{"compound": "the reaction Co(tmeda)Cl2* + AlCl3* → Co(tmeda)Cl* + AlCl4* on Al/Co-terminated CoAl(110)", "system": "tmeda: tetramethylethylenediamine", "method": "harmonic transition-state theory on rev-vdW-DF2", "remark": "this method missed its lab check on barriers; the program warned about an electronic state; a lower minimum lies just before the saddle; only an estimate, as no saddle converged; further bonds break past the saddle", "log₁₀(k1/s⁻¹), forward step, per site with θ = 1 for each adsorbed reactant, T = 200 °C": 6.9, "log₁₀(k1/s⁻¹), forward step, per site with θ = 1 for each adsorbed reactant, T = 300 °C": 7.6, "log₁₀(k1/s⁻¹), forward step, per site with θ = 1 for each adsorbed reactant, T = 400 °C": 8.0}
{"compound": "a-Al3O3N", "system": "reaction Al-O + NH3 → Al-NH2 + H-O of one molecule with one Al-O bond, at one 1.78 Å bond picked for a low transition state and for a low product, with the attacked Al bonded to 4 O and 1 N, and the leaving O to 3 Al at angles of 131° and 134° to the bond, at the transition state", "method": "r²SCAN+rVV10", "remark": "a learned potential made the glass; other bonds change too; the attacked bond doesn't fully break", "Bader atomic charge Q of the attacked aluminum centre [e]": 2.49, "leaving O Bader charge [e]": -1.57, "net atomic charge of the molecule's N from Bader analysis [e]": -1.60, "Bader charge of the transferred hydrogen [e]": 0.59}
{"compound": "amorphous In-Zn-O with In:Zn = 1:2", "system": "O atom (bonded to 1 In and 3 Zn at 1.97 to 2.16 Å), defect-free, melt-quenched sample 3", "method": "HSE06 on r²SCAN geometries", "remark": "such values missed their lab check; a learned potential made the glass", "¹⁷O quadrupolar coupling constant C_Q [MHz]": -1.73}
{"compound": "a regular Si-Si bond with added H and OH near the interface of SiO2 on Si(001) (model 3)", "system": "1.6 Å into the Si from interface 1", "method": "HSE", "remark": "one site in one model; a lower structure may be missing; its rebonding leaves an atom further out short of a bond; its depth differs with its charge; not checked against measurements", "binding energy (positive if bound) relative to a free H atom and a free OH radical (charge +1 before and after) [eV]": 6.03}
{"compound": "CoSi2(111) (bare, Si-Co-Si termination)", "system": "surface Si atom (bonded to Co, and to 2 Cl and P of the adsorbate; 1.1 Å above the adsorbate-free surface's top heavy atom) beside reacted PCl3 (split into P (on Co and Si), 2 × Cl (on Si) and Cl (on Co and Si)), coverage = 0.91/nm2", "method": "r²SCAN on r²SCAN+rVV10 geometries", "remark": "other products may be lower", "Bader charge on Si in the ground state [e]": 1.74, "atoms-in-molecules (AIM) charge on Si with the core vacancy present and its charge counted [e]": 0.88}
{"compound": "reaction Hf(CH3O)(MeCp)2* → Hf(CH3O)(MeCp)* + (MeCp)* on Si-terminated HfSi(210) (axes b < c < a)", "method": "optB88-vdW//rev-vdW-DF2", "remark": "the same calculation in rev-vdW-DF2 missed its lab check; DFT didn't follow the whole path", "Ea from the adsorbed reactant [eV]": 0.69}
{"compound": "substrate-free Hf0.5Zr0.5O2 film 5 cation layers thick, cut parallel to the (101) plane of the tetragonal P42/nmc crystal", "system": "indexed with a = 3.6 Å, b = 3.6 Å, c = 5.2 Å, alternating Hf/Zr layers, coverage of 4 HF per 45 Å² surface cell on each side", "method": "r²SCAN+rVV10", "remark": "not checked against measurements; it may have no barrier to the lower form; only metastable", "surface stress along the 7.16 Å cell edge (tensile positive) [N/m]": -2.04, "surface stress f⊥ (perpendicular to the 7.16 Å cell edge, positive for tension) [N/m]": -0.12, "unsigned shear surface stress along the cell's 7.16 Å side [N/m]": 0.14}
{"compound": "gaseous Ni(N2)", "system": "name: (dinitrogen)nickel", "method": "binary-encounter-Bethe (BEB) theory on G0W0 levels//ωB97X-D3(BJ)", "remark": "not checked against measurements", "σ_ion (total, electron impact, 8 eV) [Å²]": 0.278, "σ_ion (total, electron impact, 10 eV) [Å²]": 0.955, "σ_ion (total, electron impact, 12 eV) [Å²]": 1.57, "σ_ion (total, electron impact, 15 eV) [Å²]": 2.33, "σ_ion (total, electron impact, 20 eV) [Å²]": 3.71, "σ_ion (total, electron impact, 30 eV) [Å²]": 5.83}
{"compound": "indium at the coincidence boundary joining the (110) planes of molybdenum and body-centred cubic tantalum", "system": "A = 0.63 nm² per solute, coincidence lattice of 9:8 surface meshes, azimuthal rotation 19.5°, Ta strained by 1.1% and 1.1%", "method": "r²SCAN", "remark": "this method missed its lab check; an idealized interface, with no sites tried inside the Ta; an atom of the conductor has entered the other material", "effect of solute on work of separation, per solute atom, Rice-Wang (positive = cohesion-enhancing, negative = embrittling), Mo-side fracture surface carrying the solute [eV]": -2.71, "solute-induced change in work of separation, with the solute on the Mo side after fracture [J/m2]": -0.69}
{"compound": "fluorinated (111)-oriented slab of bixbyite In2O3 with 3.4 × 10¹⁴ fluorine atoms per cm²", "system": "reaction In* + en(g) → In(en)* (en = ethylenediamine) at a top In atom (originally bonded to 3 O and 3 F), surface unit cell of 1.78 nm²", "method": "r²SCAN+rVV10", "remark": "not checked against measurements", "reaction energy of the ligand's uptake [eV]": -1.65}
{"compound": "amorphous 5:1:6 indium-gallium-zinc oxide", "system": "In atom (bonded to 5 O; 3.80 Å from the defect) at interstitial H (charge -1; as H on metal; nearest metals Zn at 1.6 Å, In at 2.0 Å, Zn at 2.4 Å, Zn at 2.6 Å and Zn at 3.2 Å)", "method": "LAK on r²SCAN geometries", "remark": "such values missed their lab check, which had only other elements; a learned potential made the glass; usually not the lowest form at this charge; includes a lasting rearrangement of the glass", "¹¹⁵In NMR quadrupolar coupling parameter C_Q [MHz]": -233}
{"compound": "initially bare Al(110), then modified (added Cl: 6.7 per nm²)", "system": "recoil ejection of Al from the surface, kick along the outward normal to the Al atom, which has 7 Al-Al and 2 Al-Cl bonds to the surface and lies 2.08 Å below the highest atom, 0.90 nm² cell at 0 K, one trajectory after a recoil of 8.192 eV, the departing fragment being the kicked atoms with any ligands that hung on them, less any that have broken away", "method": "r²SCAN molecular dynamics", "rise of the departing fragment at a time of 7.15 fs [Å]": 0.54, "rise of the departing fragment at a time of 15.41 fs [Å]": 1.07, "rise of the departing fragment at a time of 28.81 fs [Å]": 1.57, "rise of the departing fragment at a time of 56.86 fs [Å]": 2.03, "rise of the departing fragment at a time of 92.4 fs [Å]": 2.56, "rise of the departing fragment at a time of 119.67 fs [Å]": 3.07}
{"compound": "gaseous ScCl2(NMe2)", "system": "name: dichloro(dimethylamido)scandium", "method": "G0W0@ωB97X-D3(BJ)//ωB97X-D3(BJ)", "remark": "not checked against measurements", "binding energy of occupied level 7 counted down from the HOMO, degenerate levels counted once [eV]": 12.6, "binding energy of occupied level 8 counted down from the HOMO, degenerate levels counted once [eV]": 13.6, "binding energy of occupied level 9 counted down from the HOMO, degenerate levels counted once [eV]": 14.3, "binding energy of occupied level 10 counted down from the HOMO, degenerate levels counted once [eV]": 15.6, "binding energy of occupied level 11 counted down from the HOMO, degenerate levels counted once [eV]": 15.9, "binding energy of occupied level 12 counted down from the HOMO, degenerate levels counted once [eV]": 16.2}
{"compound": "4H-silicon carbide", "space_group": "P6_3mc, hexagonal", "system": "vanadium dopant on a Si site neighboring a Be dopant on a Si site, 4H polytype, charge -2, spin 1/2, on the hexagonal site of Si and the quasi-cubic site of Si, about Cs symmetry, nucleus: C with 2 Si at 1.83 Å, 1 V at 1.85 Å and 1 Be at 1.96 Å, 1.85 Å from the atom with the most spin", "method": "HSE", "¹³C hyperfine tensor eigenvalue with the smallest absolute value [MHz]": -21.4, "middle principal component of the carbon-13 HFC tensor (ordered by magnitude) [MHz]": -21.6, "principal ¹³C hyperfine coupling constant of largest magnitude [MHz]": -31.3, "core polarisation term of the ¹³C isotropic HFCC [MHz]": 9.30}
{"compound": "a Si vacancy near the interface of Al2O3 on 4H-SiC(0001)", "system": "0.8 Å into the 4H-SiC from interface 1, the Si face, (0001), of 4H-SiC against Al2O3, at a site bonded to 3 C + 1 O, Fermi level at the VBM of 4H-SiC, against Si", "method": "HISS", "remark": "one site in one model; includes a wider rearrangement of the stack; a broken-symmetry spin state; not checked against measurements", "ΔEf, charge state -1 [eV]": 10.07}
{"compound": "H interstitial close to the Ge(001)/HfO2 interface", "system": "upper (001) Ge/HfO2 face, interface 1, 3.9 Å into Ge, bonded to 1 Ge (charge +1) or 1 Ge (charge -1)", "method": "HISS", "remark": "one site in one model; one charge is only metastable; includes a wider rearrangement of the stack; not converged with the cell's size; its depth differs with its charge; the same calculation in HSE06 missed its lab check", "Et − Ev (+1/0), Ge [eV]": 3.10, "Et − Ev (+1/-1), Ge [eV]": 1.89}
{"compound": "additional nickel atom in the amorphous La2O3 matrix", "system": "averaged over cells with only the lowest-energy site of each counted", "method": "PBEsol on r²SCAN geometries", "remark": "not checked against measurements; a learned potential made the glass; this method may prefer other sites", "(3+/2+) defect level above the top of the valence band [eV]": 0.45, "(2+/+) defect level above the top of the valence band [eV]": 1.25}
{"compound": "V_O with SH added, near the amorphous Al2O3/amorphous InGaZnO4 interface", "system": "within non-crystalline Al2O3, 0.6 Å from interface no. 1", "method": "HSE", "remark": "one site in one model; shallow levels aren't counted; the passivant doesn't stay bonded at the defect; the defect moves or rebonds away from this site; includes a wider rearrangement of the stack; a more oxidized form may be more stable; its depth differs with its charge", "equilibrium trap charge state with EF at Ev of a-InGaZnO4 [e]": 5}
{"compound": "clean (111) surface of palladium", "system": "surface Pd atom (bonded to 9 Pd, and to Cl of the adsorbate; 0.1 Å above the adsorbate-free surface's top heavy atom; one of 7 alike) beside the adsorbed product of the step MoCl5 → MoCl4* + Cl*, coverage = 0.95/nm2", "method": "r²SCAN ΔSCF on r²SCAN+rVV10 geometries", "remark": "its lab check passed, but had no case like this; may be in another magnetic state; the product may have lower forms", "BE(Pd 3d5/2) relative to the Fermi edge with single-line experimental calibration [eV]": 334.95, "ΔEB(Pd 3d5/2) relative to the substrate line [eV]": -0.14, "Pd 3d5/2 XPS shift due to initial-state effects, measured from the substrate's own peak [eV]": -0.28, "relaxation contribution to the Pd 3d5/2 chemical shift with respect to the substrate peak [eV]": 0.14}
{"compound": "abstraction reaction IrH(PF3)4 + H → Ir(PF3)4 + H2 in the gas phase", "method": "PBE0-D3(BJ)//ωB97X-D3(BJ)", "remark": "the same calculation in ωB97M-V missed its lab check on activation energies; strong spin-orbit coupling is left out", "doublet TS enthalpy relative to isolated reactants (T = 298 K) [kJ mol⁻¹]": -5.3}
{"compound": "SiH2I2(ads) → SiHI2(ads) + H(ads) on iPr-dad-precovered (0.6 nm⁻²) Co/Si-terminated CoSi(100)", "system": "1.56 nm² cell, iPr-dad: 1,4-diisopropyl-1,4-diazabutadiene", "method": "optB88-vdW//rev-vdW-DF2", "remark": "the same calculation in rev-vdW-DF2 missed its lab check on clean surfaces' barriers; an adsorbed state may be short-lived", "reverse barrier height, Eb,rev, from products at infinite separation on the surface [eV]": 0.62}
{"compound": "anatase titanium dioxide", "space_group": "I4_1/amd, tetragonal", "system": "Zn dopant on a Ti site (Zn_Ti), overall spin moment 1 μB when the defect charge is -1, 0 μB when it is -2", "method": "HISS", "remark": "one charge is never the lowest (negative U); such values missed their lab check", "Franck–Condon shift dFC in charge state -1, from the geometry of charge state -2 [eV]": 1.64, "Huang–Rhys factor for lattice relaxation after the charge-state change -2 → -1, evaluated in charge state -1": 37, "1D effective phonon energy ħΩ, charge -1, -1/-2 CCD [meV]": 40, "Franck–Condon shift dFC in charge state -2, from the geometry of charge state -1 [eV]": 1.74, "Huang–Rhys factor for lattice relaxation after the charge-state change -1 → -2, evaluated in charge state -2": 36, "1D effective phonon energy ħΩ, charge -2, -1/-2 CCD [meV]": 45}
{"compound": "aqueous half-reaction [Ru(NH3)2(H2O)4]⁴⁺ + e⁻ ⇌ [Ru(NH3)2(H2O)4]³⁺", "method": "ωB97M-V/SMD//B3LYP-D4 with no outer waters and a literature proton hydration energy", "remark": "this method missed its lab check; the method's mean absolute error on like measurements is 0.49 V", "standard reduction potential on the SHE scale [V]": 3.06}
{"compound": "the reaction Cu(P(CH3)3)(acac)* → Cu(CH3C(O)CHC(CH2)O)(P(CH3)3)* + H* on Cu(111)", "system": "acac: acetylacetonate", "method": "harmonic transition-state theory on optB88-vdW//rev-vdW-DF2", "remark": "the same calculation in rev-vdW-DF2 missed its lab check on barriers", "decadic logarithm of the forward rate coefficient in s⁻¹ at 200 °C": 1.2, "decadic logarithm of the forward rate coefficient in s⁻¹ at 300 °C": 3.1, "decadic logarithm of the forward rate coefficient in s⁻¹ at 400 °C": 4.5, "log10 of the reverse reaction rate per site in s⁻¹ at unit coverages and 300 °C": 6.8, "log10 of the reactive uptake coefficient per gas-surface collision at T = 300 °C": 0.0}
{"compound": "hydroxyl-terminated α-Al2O3(0001) (15.3 μ-OH/nm²)", "system": "band of the symmetric C-H stretch of CH3 bonded to Si (3 modes per cell) at the reacting site before the step O-SiMe3* + TiCl4 → O-TiCl3* + SiMe3Cl (earlier: SiMe3(NMe2) binds at O-H and loses NMe2 as HNMe2), 1.4 nm² supercell", "method": "GGA-PBEsol", "mean bond length ⟨r⟩ of the stretching bonds [Å]": 1.105}
{"compound": "Al(C2H5)2Cp adsorbed on Al/Cu-terminated θ-CuAl2(101)", "method": "RPBE//rev-vdW-DF2", "remark": "the same calculation in rev-vdW-DF2 missed its lab check", "formation energy (against Al(C2H5)2Cp(g)) [eV]": 0.06, "formation energy E_f with respect to solid aluminum and gaseous CH4 and H2 [eV]": 9.80}
{"compound": "amorphous 2:1:3 indium-gallium-zinc oxide", "system": "O atom (bonded to 2 In, 1 Ga and 1 Zn; 3.77 Å from the defect) at interstitial H (charge +1; as a hydroxyl; nearest metals Zn at 2.2 Å, Zn at 2.4 Å, Zn at 2.4 Å, Zn at 2.5 Å and Zn at 3.2 Å)", "method": "HSE06 on r²SCAN geometries", "remark": "such values missed their lab check; a learned potential made the glass; includes a lasting rearrangement of the glass", "¹⁷O quadrupolar coupling constant C_Q [MHz]": -3.70}
{"compound": "monoclinic HfO2", "space_group": "P21/c", "system": "F on O's site next to Lu on Hf's site, charge +1, spin 1/2, on the O site with 3 Hf at a mean 2.08 Å, about C1 symmetry, nucleus: Hf with 7 O at 2.04 to 2.26 Å, 3.51 Å from the atom with the most spin", "method": "HSE", "remark": "the isotropic part lacks core polarization", "Hf-177 isotropic HFCC [MHz]": -3.99, "dipolar ¹⁷⁷Hf hyperfine coupling constant T (A∥ = a_iso + 2T) [MHz]": 0.06}
{"compound": "gas-phase dissociative ionization e⁻ + GaMe(NEt2) → Ga(NEt2) + CH3⁺ + 2 e⁻", "method": "CCSD(T)//ωB97X-D3(BJ)", "remark": "not checked against measurements", "thermochemical threshold at 0 K [eV]": 10.89}
{"compound": "aqueous-phase reaction between Si(OH)(CH3)2(OSiH3) and H2O2 forming Si(OH)(CH3)2(OOH) and SiH3(OH)", "system": "un-ionized molecules at 1 M in pure water, without explicit solvation", "method": "ωB97M-V/SMD//B3LYP-D4", "remark": "checked against only a few measurements", "ΔrG(25 °C) [kJ mol⁻¹]": 22.5, "reaction energy (electronic, no ZPE or thermal corrections) [kJ mol⁻¹]": 25.3}
{"compound": "bond scission step AlH(CH3)2* → Al(CH3)2* + H* on the Al/Ir-terminated (110) facet of IrAl at an initial coverage of 7.8 Cl* per nm²", "system": "1.02 nm² surface supercell", "method": "r²SCAN+rVV10//rev-vdW-DF2", "remark": "the same calculation in rev-vdW-DF2 missed its lab check on clean surfaces' barriers; the saddle has no imaginary mode on a rigid slab; the layer rearranges into a higher form than its reference, and a lower one may exist; any barrier to entering the layer is left out; the saddle is mainly another motion than the bond's breaking; the top lies below the separated reactants or products", "apparent activation energy relative to the gas-phase reactant [eV]": -2.11}
{"compound": "zinc-blende cadmium telluride", "system": "interstitial H neighboring a Cl dopant on a Te site (H_i–Cl_Te), charge 0, atom: Cd with 1 H at 1.87 Å, 3 Te at 2.84 to 2.97 Å and 1 Cl at 3.50 Å, 1.9 Å from the defect", "method": "r²SCAN", "ground-state Bader charge of Cd [e]": 0.68, "shift in the QTAIM atomic charge of Cd from its value in the defect-free crystal [e]": 0.08}